PBEsol on HSE06 geometries predicts that F on O's site next to N on O's site in HfO2 (Pca21) (charge +1, spin 1/2, on the O site with 3 Hf at a mean 2.10 Å and the O site with 3 Hf at a mean 2.10 Å, about C1 symmetry, nucleus: F with 3 Hf at 2.13 to 2.34 Å, part of the defect, 2.86 Å from the atom with the most spin) (remark: the electron may be partly the host's own; in a test radical the isotropic part was over 25% off the all-electron value) has a Fermi contact hyperfine constant for ¹⁹F of -7.34 MHz and an anisotropic hf coupling A_aniso of ¹⁹F (A∥ = A_iso + 2A_aniso) of 1.68 MHz. r²SCAN+rVV10//rev-vdW-DF2 gives the reaction Ru(CH2CHCHCH2)(PhEt)* → Ru(CH2CHCHCH)(PhEt)* + H* on Ru(0001) precovered with 3.8 NH per nm² (1.59 nm² cell, PhEt: ethylbenzene) (remark: the same calculation in rev-vdW-DF2 missed its lab check on clean surfaces' barriers; a bond is so stretched that an adsorbate may be little more than its pieces) an Ea from the adsorbed reactant of 0.59 eV. r²SCAN on r²SCAN+rVV10 geometries gives a C atom (in C8H24N4Ta; bonded to 3 H and N; C-N 1.48 Å; one of 6 alike) of reacted Ta(NMe2)5 (split into C8H24N4Ta (on Al and N) and C2H6N (on Al)) on bare, unpassivated (10-10) AlN (surface coverage 0.59 nm⁻²) (remark: other products may be lower) a ground-state QTAIM charge of C of 0.29 e, a Bader charge on C in the core-hole state, including the charge of the hole of -0.81 e, a number of electrons gained by the adsorbate on core-hole formation from Bader analysis, which overestimates the charge transfer of 0.16 and a range (max − min) of C 1s shifts over like atoms in the initial-state approximation of 0.35 eV. r²SCAN with semicore states gives an O atom (bonded to 3 In and 1 Ga at 1.87 to 2.41 Å) in amorphous InGaO_x (In/Ga = 2/1) (quenched sample no. 8, free of defects) (remark: such values missed their lab check; a learned potential made the glass) an electric quadrupole coupling constant C_Q of the O-17 nucleus of 1.85 MHz. PBEsol on r²SCAN geometries gives one Rh interstitial in carbon-doped oxide (SiCOH) with a methyl-to-Si ratio of 1/3 (charge state q = +1, arithmetic mean over cells) (remark: not checked against measurements; the glass is a bond-switching model) an energy barrier to migrate 10 Å from the most stable site of 0.85 eV. LDA on r²SCAN+rVV10 geometries gives a shorted capacitor of wurtzite Al0.67Sc0.33N (0001) between Ru(0001) electrodes (8 cation planes thick, ordered alloy with zigzag chains of the rarer cation, hcp Ru strained to fit the film, abrupt single-domain model, with 2/3 N added for each outermost cation at its top interface) (remark: not checked against measurements) a difference in average electron barrier height of the two interfaces (polarization up minus down) of -0.21 eV and an energy difference between polarization states (up minus down) of -1.90 J m-2. DFT-HSE06 predicts that the point defect Mo_Ge in germanium (at the measured lattice, charge 0, spin 1, about Td symmetry, nucleus: Mo with 4 Ge at 2.48 to 2.49 Å, part of the defect and with the most spin) (remark: transition-metal guests' couplings missed their lab check; the orbital term is left out, and may be large) has a smallest-magnitude principal component of the molybdenum-95 hyperfine interaction of 38.3 MHz, a principal value of A(⁹⁵Mo) second largest in magnitude of 38.3 MHz, a ⁹⁵Mo hyperfine A-tensor eigenvalue with the largest absolute value of 38.3 MHz and a core contribution to the Fermi contact term of ⁹⁵Mo of 15.5 MHz. r²SCAN+rVV10 gives atomic Br (one atom) on free-standing graphene with a single-ring hexavacancy lined by 6 O atoms in place of its rim carbons (remark: barely checked against measurements) an energy relative to an adatom on the pristine sheet, at its deepest site of -0.18 eV. DFT-r2SCAN gives a free-standing 3.06 nm thick (100) film of RuSi (Pm-3m) (21 atomic layers, both faces Si-terminated) (remark: this method missed its lab check on elements' work functions) a workfunction ϕ of 5.56 eV. DFT-r2SCAN gives diffusion of the pair of substitutional As and a vacancy on Si sites along the Σ9 (221)[1-10] symmetric tilt grain boundary in diamond-cubic Si (with charge 0) (remark: not checked against measurements) an activation energy for migration along [11-4] of 1.59 eV. DD-r²SCAN gives the Ga_Zn-O_i associate in IGZO (P2/m, No. 10) (ordered-cation model, N↑ − N↓ equivalent to 0 μB at q = +1 and 1 μB at q = 0, q = +1 not in its lowest-energy configuration but a metastable one) (remark: one charge is never the lowest (negative U); the pair isn't bound at some charges) a mass-weighted displacement ΔQ between charge states +1 and 0 of 5.97 amu^½ Å and a largest atomic displacement between the +1 and 0 charge states of 0.85 Å. DD-r²SCAN predicts that the P_N-Ga_i associate in gallium(III) nitride (net magnetization 0 μB (q = +3), 1 μB (q = +2), metastable geometry for q = +3) (remark: one charge is never the lowest (negative U); such values missed their lab check) has a full width at half maximum of the emission band at 0 K for electron capture at charge +3 of 0.33 eV and an emission bandwidth at 0 K for hole capture by a center of charge +2 of 0.36 eV. DFT-r2SCAN predicts that the point defect P_i in platinum dialuminide (Fm-3m, No. 225) (P kicks out one Pt and occupies its site, P2 partial pressure of 1 bar, neglecting compound formation) (remark: not checked against measurements; the lowest interstitial has a host atom off its site, which may take a high barrier to reach; in the undisturbed crystal it would dissolve less, bind to vacancies much more strongly and perhaps move faster; beyond the dilute limit, so only a formal value) has a log₁₀ solubility of P (P/host atomic ratio) at 100 °C of 7.9, a log₁₀ solubility of P (P/host atomic ratio) at 400 °C of 2.6 and a log₁₀ solubility of P (P/host atomic ratio) at 800 °C of 0.2. r²SCAN+rVV10 predicts that magnesium-doped wurtzite ZnS (4.17% of cation sites) (zero stress, single Zn46Mg2S48 SQS, lowest-energy unconstrained switching path found, 48 f.u. reversed) has a volume per cation site at the transition state of 39.95 Å3, a c/a at the transition state of 1.645 and a theoretical Eg (at the transition state) of 2.80 eV. HSE06 (partly with r²SCAN force constants) + T-matrix and Boltzmann transport gives Nb on Ga's site in beta-Ga2O3 (C2/m) (octahedral Ga site, charge +1, 1 unpaired electron, no free-carrier scattering, 1e20 defects/cm³, averaged over directions) (remark: the same calculation in r2SCAN missed its lab check on dopants that give free carriers; leaves out scattering by the defect's spin or reorientation) a κ_lat at 300 K with the defects modeled as pure mass disorder of 16.1 W/mK. DFT-HSE06 gives the point defect Au_Al in alpha-aluminium oxide (M_tot = 2 μ_B at q = 0, M_tot = 1 μ_B at q = -1) (remark: such values missed their lab check) an E(q = 0, Req of q = -1) − E(q = 0, Req of q = 0) of 1.35 eV, a Huang-Rhys parameter for charge state 0, from the relaxed geometry of charge state -1 of 32, a ħω_eff, charge state q = 0, along the 0/-1 configuration coordinate of 33 meV, an E(q = -1, Req of q = 0) − E(q = -1, Req of q = -1) of 1.43 eV, a Huang-Rhys parameter for charge state -1, from the relaxed geometry of charge state 0 of 36 and a ħω_eff, charge state q = -1, along the 0/-1 configuration coordinate of 32 meV.